Calculated properties

alpha-cristobalite germanium dioxide, neutral F interstitial (Fᵢ), periodic cell with 24 atoms / GGA-PBEsol / net spin moment of the cell 1 μB / largest spin moment on one atom 0.503 μB
Sn₂GeSi₃N₈ (space group Imm2, orthorhombic), neutral F interstitial (Fᵢ), periodic cell with 28 atoms / GGA-PBE (remark: doubtful) / net spin moment of the cell 0.286 μB / largest spin moment on one atom 0.025 μB
tausonite (strontium titanate), N substitutional on O (N_O), 1 out of 24 / GGA-PBE / net spin moment of the cell 1 μB / largest spin moment on one atom 0.691 μB
potassium molybdate (space group Fd3̄m, cubic), neutral Mo vacancy defect (Vac_Mo), periodic cell with 28 atoms / r²SCAN / net spin moment of the cell 6.001 μB / largest spin moment on one atom 1.271 μB
WMoS2Se2 (space group P-6m2), neutral W vacancy, 24-atom cell / PBE+D3(BJ) (remark: doubtful: the moment doesn't fit the electron count, so bands are partly filled on this k-mesh) / net spin moment of the cell 0.740 μB / largest spin moment on one atom 0.119 μB
LaGdO3 (space group P3m1), neutral Li interstitial, under +1% of biaxial strain in the (0001) plane, 30-atom cell / GGA-PBE / net spin moment of the cell 41 μB / largest spin moment on one atom 6.712 μB
alpha-germanium telluride, neutral Te-on-Ge antisite defect (Te_Ge), periodic cell with 32 atoms / r²SCAN (remark: doubtful) / net spin moment of the cell 0.248 μB / largest spin moment on one atom 0.062 μB
Sn3GeO8 (space group C2/m), V substituting for Sn (site 1 of 2), 1 in 12 / GGA-PBEsol / net spin moment of the cell 0.952 μB / largest spin moment on one atom 0.720 μB